First-principles data

Calculations on Bi₂CaSe₄ in R3̄m, rhombohedral with r2SCAN+SOC yield a spin-orbit-induced spin splitting in the valence band of 0.00 meV, a linear-in-k valence-band spin-splitting parameter of 0.00 eV Å, a spin splitting of the conduction band of 0.00 meV and a coefficient α of the linear-in-k spin splitting in the conduction band of 0.00 eV Å. Calculations on CH₃NH₃C₄H₅O₆ in P1, triclinic with r2SCAN+SOC yield a spin-orbit-induced spin splitting in the valence band of 0.00 meV and a spin splitting of the conduction band of 0.00 meV. Calculations on Rb₄B₉Se₉ in P1̄, triclinic with r2SCAN+SOC yield a spin-orbit-induced spin splitting in the valence band of 0.00 meV, a linear-in-k valence-band spin-splitting parameter of 0.00 eV Å, a spin splitting of the conduction band of 0.00 meV and a coefficient α of the linear-in-k spin splitting in the conduction band of 0.00 eV Å. With r2SCAN+SOC, we obtain for TiRaTeO₆ in P3̄1c, trigonal a spin-orbit-induced spin splitting in the valence band of 0.00 meV, a linear-in-k valence-band spin-splitting parameter of 0.00 eV Å, a spin splitting of the conduction band of 0.00 meV and a coefficient α of the linear-in-k spin splitting in the conduction band of 0.00 eV Å. Calculations on PtAgRbF₆ in P312, trigonal with r2SCAN+SOC yield a spin-orbit-induced spin splitting in the valence band of 36 meV and a spin splitting of the conduction band of 59 meV. With r2SCAN+SOC, we obtain for PdY₂BaSe₄ in Cmcm, orthorhombic a spin-orbit-induced spin splitting in the valence band of 0.00 meV, a linear-in-k valence-band spin-splitting parameter of 0.00 eV Å, a spin splitting of the conduction band of 0.00 meV and a coefficient α of the linear-in-k spin splitting in the conduction band of 0.00 eV Å. Calculations on C₁₈H₁₈SiSn in P1̄, triclinic with r2SCAN+SOC yield a spin-orbit-induced spin splitting in the valence band of 0.00 meV, a linear-in-k valence-band spin-splitting parameter of 0.00 eV Å, a spin splitting of the conduction band of 0.00 meV and a coefficient α of the linear-in-k spin splitting in the conduction band of 0.00 eV Å. Calculations on SnSrBa in Pnma, orthorhombic with r2SCAN+SOC yield a spin-orbit-induced spin splitting in the valence band of 0.00 meV, a linear-in-k valence-band spin-splitting parameter of 0.00 eV Å, a spin splitting of the conduction band of 0.00 meV and a coefficient α of the linear-in-k spin splitting in the conduction band of 0.00 eV Å. Calculations on ZrSe3 in P21/m with r2SCAN+SOC yield a spin-orbit-induced spin splitting in the valence band of 0.00 meV, a linear-in-k valence-band spin-splitting parameter of 0.00 eV Å, a spin splitting of the conduction band of 0.00 meV and a coefficient α of the linear-in-k spin splitting in the conduction band of 0.00 eV Å. Calculations on BiCaRbI₆ in P312, trigonal with r2SCAN+SOC yield a spin-orbit-induced spin splitting in the valence band of 97 meV and a spin splitting of the conduction band of 260 meV. With r2SCAN+SOC, we obtain for ThSO₇Te in P2₁/c, monoclinic a spin-orbit-induced spin splitting in the valence band of 0.00 meV, a linear-in-k valence-band spin-splitting parameter of 0.00 eV Å, a spin splitting of the conduction band of 0.00 meV and a coefficient α of the linear-in-k spin splitting in the conduction band of 0.00 eV Å. Calculations on Cd4ZnS5 in R3m with r2SCAN+SOC yield a spin-orbit-induced spin splitting in the valence band of 1 meV and a spin splitting of the conduction band of 0.00 meV. With r2SCAN+SOC, we obtain for ZrZnMgO₄ in Imma, orthorhombic a spin-orbit-induced spin splitting in the valence band of 0.00 meV, a linear-in-k valence-band spin-splitting parameter of 0.00 eV Å, a spin splitting of the conduction band of 0.00 meV and a coefficient α of the linear-in-k spin splitting in the conduction band of 0.00 eV Å. With r2SCAN+SOC, we obtain for ZnK₂GeF₆ in R3̄, rhombohedral a spin-orbit-induced spin splitting in the valence band of 0.00 meV, a linear-in-k valence-band spin-splitting parameter of 0.00 eV Å, a spin splitting of the conduction band of 0.00 meV and a coefficient α of the linear-in-k spin splitting in the conduction band of 0.00 eV Å. Calculations on PaPb₂K₃S₆ in C2/m, monoclinic with r2SCAN+SOC yield a spin-orbit-induced spin splitting in the valence band of 0.00 meV, a linear-in-k valence-band spin-splitting parameter of 0.00 eV Å, a spin splitting of the conduction band of 0.00 meV and a coefficient α of the linear-in-k spin splitting in the conduction band of 0.00 eV Å. Calculations on TaTlRb₂S₄ in I4̄, tetragonal with r2SCAN+SOC yield a spin-orbit-induced spin splitting in the valence band of 3 meV and a spin splitting of the conduction band of 0.00 meV. With r2SCAN+SOC, we obtain for (NH₄)₂Zn(H₂P₂O₇)₂·2H₂O in P1̄, triclinic a spin-orbit-induced spin splitting in the valence band of 0.00 meV, a linear-in-k valence-band spin-splitting parameter of 0.00 eV Å, a spin splitting of the conduction band of 0.00 meV and a coefficient α of the linear-in-k spin splitting in the conduction band of 0.00 eV Å. With r2SCAN+SOC, we obtain for AuKRbAs in Ama2, orthorhombic a spin-orbit-induced spin splitting in the valence band of 5 meV, a linear-in-k valence-band spin-splitting parameter of 0.07 eV Å, a spin splitting of the conduction band of 15 meV and a coefficient α of the linear-in-k spin splitting in the conduction band of 0.22 eV Å. With r2SCAN+SOC, we obtain for NiK₃H₅ in P4/mbm, tetragonal a spin-orbit-induced spin splitting in the valence band of 0.00 meV, a linear-in-k valence-band spin-splitting parameter of 0.00 eV Å, a spin splitting of the conduction band of 0.00 meV and a coefficient α of the linear-in-k spin splitting in the conduction band of 0.00 eV Å. With r2SCAN+SOC, we obtain for C₁₃H₁₅N₃O₂ in P1̄, triclinic a spin-orbit-induced spin splitting in the valence band of 0.00 meV, a linear-in-k valence-band spin-splitting parameter of 0.00 eV Å, a spin splitting of the conduction band of 0.00 meV and a coefficient α of the linear-in-k spin splitting in the conduction band of 0.00 eV Å. Calculations on In₃SbSe₆ in P2₁/m, monoclinic with r2SCAN+SOC yield a spin-orbit-induced spin splitting in the valence band of 0.00 meV, a linear-in-k valence-band spin-splitting parameter of 0.00 eV Å, a spin splitting of the conduction band of 0.00 meV and a coefficient α of the linear-in-k spin splitting in the conduction band of 0.00 eV Å. Calculations on C₂₄H₂₄N₁₀O₈Zn in P1̄, triclinic with r2SCAN+SOC yield a spin-orbit-induced spin splitting in the valence band of 0.00 meV, a linear-in-k valence-band spin-splitting parameter of 0.00 eV Å, a spin splitting of the conduction band of 0.00 meV and a coefficient α of the linear-in-k spin splitting in the conduction band of 0.00 eV Å. With r2SCAN+SOC, we obtain for LuAg(CO3)2 in C2/c a spin-orbit-induced spin splitting in the valence band of 0.00 meV, a linear-in-k valence-band spin-splitting parameter of 0.00 eV Å, a spin splitting of the conduction band of 0.00 meV and a coefficient α of the linear-in-k spin splitting in the conduction band of 0.00 eV Å. Calculations on C₁₈H₁₈S₄ in P2₁/c, monoclinic with r2SCAN+SOC yield a spin-orbit-induced spin splitting in the valence band of 0.00 meV, a linear-in-k valence-band spin-splitting parameter of 0.00 eV Å, a spin splitting of the conduction band of 0.00 meV and a coefficient α of the linear-in-k spin splitting in the conduction band of 0.00 eV Å. With r2SCAN+SOC, we obtain for YAlGeO5 in Pbam a spin-orbit-induced spin splitting in the valence band of 0.00 meV, a linear-in-k valence-band spin-splitting parameter of 0.00 eV Å, a spin splitting of the conduction band of 0.00 meV and a coefficient α of the linear-in-k spin splitting in the conduction band of 0.00 eV Å. With r2SCAN+SOC, we obtain for TlCs₅Cl₆ in C2/m, monoclinic a spin-orbit-induced spin splitting in the valence band of 0.00 meV, a linear-in-k valence-band spin-splitting parameter of 0.00 eV Å, a spin splitting of the conduction band of 0.00 meV and a coefficient α of the linear-in-k spin splitting in the conduction band of 0.00 eV Å. Calculations on HfK₂SeS₂ in Cmcm, orthorhombic with r2SCAN+SOC yield a spin-orbit-induced spin splitting in the valence band of 0.00 meV, a linear-in-k valence-band spin-splitting parameter of 0.00 eV Å, a spin splitting of the conduction band of 0.00 meV and a coefficient α of the linear-in-k spin splitting in the conduction band of 0.00 eV Å. Calculations on YTlGeBr₆ in P312, trigonal with r2SCAN+SOC yield a spin-orbit-induced spin splitting in the valence band of 48 meV, a linear-in-k valence-band spin-splitting parameter of 0.32 eV Å, a spin splitting of the conduction band of 100 meV and a coefficient α of the linear-in-k spin splitting in the conduction band of 0.92 eV Å. Calculations on MoAgNaO₄ in Pnma, orthorhombic with r2SCAN+SOC yield a spin-orbit-induced spin splitting in the valence band of 0.00 meV, a linear-in-k valence-band spin-splitting parameter of 0.00 eV Å, a spin splitting of the conduction band of 0.00 meV and a coefficient α of the linear-in-k spin splitting in the conduction band of 0.00 eV Å. Calculations on TlRb₂SbF₆ in R3, rhombohedral with r2SCAN+SOC yield a spin-orbit-induced spin splitting in the valence band of 7 meV, a linear-in-k valence-band spin-splitting parameter of 0.13 eV Å, a spin splitting of the conduction band of 54 meV and a coefficient α of the linear-in-k spin splitting in the conduction band of 0.44 eV Å. Calculations on LiKCN₂ in P2/c, monoclinic with r2SCAN+SOC yield a spin-orbit-induced spin splitting in the valence band of 0.00 meV, a linear-in-k valence-band spin-splitting parameter of 0.00 eV Å, a spin splitting of the conduction band of 0.00 meV and a coefficient α of the linear-in-k spin splitting in the conduction band of 0.00 eV Å. With r2SCAN+SOC, we obtain for RbCs₅H₆ in C2/m, monoclinic a spin-orbit-induced spin splitting in the valence band of 0.00 meV, a linear-in-k valence-band spin-splitting parameter of 0.00 eV Å, a spin splitting of the conduction band of 0.00 meV and a coefficient α of the linear-in-k spin splitting in the conduction band of 0.00 eV Å.